monoclinic N20Na5Ta12 [C2/m, No. 12] / r2SCAN / density: 9.68 g/cm³ / energy above competing phases: 76 meV/atom / cohesive energy: 6.44 eV/atom / states at Fermi level: 0.24 per eV per atom
Na2La2AlV2O10 [I4/mmm] / r2SCAN / density: 5.25 g/cm³ / energy above competing phases: 36 meV/atom / cohesive energy: 6.05 eV/atom / states at Fermi level: 0.06 per eV per atom
monoclinic MnO7V2 [C2/c, No. 15] / r2SCAN+U / density: 4.47 g/cm³ / energy above competing phases: 87 meV/atom
monoclinic AgF12H8N2NaZn4 [Pm, No. 6] / r2SCAN / density: 4.19 g/cm³ / cohesive energy: 3.53 eV/atom
tetragonal CuIrNi6 [P4/nmm, No. 129] / r2SCAN / density: 11.29 g/cm³ / energy above competing phases: 31 meV/atom / cohesive energy: 4.84 eV/atom / states at Fermi level: 0.96 per eV per atom
tetragonal As10Cu4Ga15LiS10 [P-4, No. 81] / r2SCAN / density: 4.75 g/cm³ / energy above competing phases: 34 meV/atom / cohesive energy: 3.53 eV/atom
orthorhombic AcNO2Zr [Pnma, No. 62] / PBEsol / density: 8.42 g/cm³
monoclinic B5I49Nd6Y6 [C2, No. 5] / r2SCAN / density: 4.02 g/cm³ / energy above competing phases: 14 meV/atom
CuP2O6 [C2/c] / r2SCAN+U+rVV10 / density: 3.72 g/cm³ / energy above competing phases: 7 meV/atom
cubic AcAs [Fm-3m, No. 225] / r2SCAN+rVV10 / density: 7.59 g/cm³ / energy above competing phases: -429 meV/atom / cohesive energy: 5.23 eV/atom
BaBeH4 [Pnma] / r2SCAN / density: 3.32 g/cm³ / energy above competing phases: -116 meV/atom / cohesive energy: 3.06 eV/atom
tetragonal As2CsCuNi12Zn9 [P4/mmm, No. 123] / PBEsol / density: 8.17 g/cm³ / energy above competing phases: 17 meV/atom / states at Fermi level: 0.40 per eV per atom
rhombohedral Al7CoO12 [R-3, No. 148] / r2SCAN / density: 4.29 g/cm³ / energy above competing phases: 13 meV/atom / cohesive energy: 6.25 eV/atom
orthorhombic ordered Ge0.125Si0.875 [Pbam, No. 55] / r2SCAN+rVV10 / density: 2.71 g/cm³ / energy above competing phases: 47 meV/atom / cohesive energy: 4.68 eV/atom
monoclinic Br2Ge3I4 [C2/m, No. 12] / r2SCAN+rVV10 / density: 4.84 g/cm³ / energy above competing phases: 12 meV/atom / cohesive energy: 2.71 eV/atom
Y2SiO5 [P21/c] / r2SCAN / density: 4.75 g/cm³ / energy above competing phases: 12 meV/atom / cohesive energy: 7.02 eV/atom [experiment: Y2SiO5 (monoclinic C2/c): density 4.44 g/cm³ (single crystal)]
D022 Ga3Nb / r2SCAN+rVV10 / density: 8.08 g/cm³ / energy above competing phases: -25 meV/atom / cohesive energy: 4.34 eV/atom / states at Fermi level: 0.15 per eV per atom
trigonal As4Hf5 [P-3m1, No. 164] / r2SCAN / density: 10.76 g/cm³ / energy above competing phases: 132 meV/atom / cohesive energy: 5.76 eV/atom / states at Fermi level: 0.39 per eV per atom
trigonal C20Si19 [P31m, No. 157] / r2SCAN / density: 3.23 g/cm³ / energy above competing phases: 41 meV/atom / cohesive energy: 6.43 eV/atom
tetragonal BaN3Pa3Te [P4/nmm, No. 129] / r2SCAN / density: 8.81 g/cm³ / energy above competing phases: 318 meV/atom / cohesive energy: 6.28 eV/atom / states at Fermi level: 0.56 per eV per atom
hexagonal KNbTe2 [P6_3/mmc, No. 194] / r2SCAN+rVV10 / density: 5.77 g/cm³ / energy above competing phases: 28 meV/atom / cohesive energy: 3.97 eV/atom
monoclinic Nd2Os3Si9Sr [Cm, No. 8] / r2SCAN / density: 7.35 g/cm³ / energy above competing phases: 52 meV/atom / states at Fermi level: 0.35 per eV per atom
Mg2Be8C5 [I4/mmm] / r2SCAN / density: 2.61 g/cm³ / energy above competing phases: 82 meV/atom / cohesive energy: 4.93 eV/atom
orthorhombic Se4SnZr [Cmc2_1, No. 36] / rev-vdW-DF2 / density: 5.49 g/cm³ / energy above competing phases: 47 meV/atom
tetragonal CdCr3GeRu2 [P4/nmm, No. 129] / r2SCAN / density: 8.68 g/cm³ / energy above competing phases: 217 meV/atom / cohesive energy: 3.96 eV/atom / states at Fermi level: 0.62 per eV per atom
hexagonal magnesium diboride / PBEsol / density: 2.68 g/cm³ / energy above competing phases: -15 meV/atom / states at Fermi level: 0.23 per eV per atom [experiment: density 2.57 g/cm³ (hexagonal, 298 K)]
orthorhombic CuSe4Tl2V [Fddd, No. 70] / r2SCAN+rVV10 / density: 6.61 g/cm³ / energy above competing phases: 5 meV/atom / cohesive energy: 3.67 eV/atom
rhombohedral LaLi6Sb3 [R-3m, No. 166] / r2SCAN / density: 4.32 g/cm³ / energy above competing phases: 4 meV/atom / cohesive energy: 3.02 eV/atom
tetragonal CaCs2F4 [I4/mmm, No. 139] / r2SCAN+rVV10 / density: 4.33 g/cm³ / energy above competing phases: -1 meV/atom / cohesive energy: 4.59 eV/atom
hexagonal BiC6Ge4Hf12Pb [P-6, No. 174] / r2SCAN / density: 12.22 g/cm³ / energy above competing phases: 68 meV/atom / cohesive energy: 6.75 eV/atom / states at Fermi level: 0.37 per eV per atom
orthorhombic SiTi2 [Immm, No. 71] / r2SCAN / density: 4.49 g/cm³ / energy above competing phases: 205 meV/atom / cohesive energy: 5.19 eV/atom / states at Fermi level: 0.59 per eV per atom
rhombohedral BaCu9Sc2 [R-3m, No. 166] / r2SCAN / density: 7.08 g/cm³ / energy above competing phases: 107 meV/atom / cohesive energy: 3.82 eV/atom / states at Fermi level: 0.59 per eV per atom